Simulation summary

Formula	Case	Functional	Remark	Ionization potential [eV]
SeTeW	two-dimensional structure, 2L, parallel, top-layer Se over bottom-layer Te	HSE06@PBE	doubtful	4.20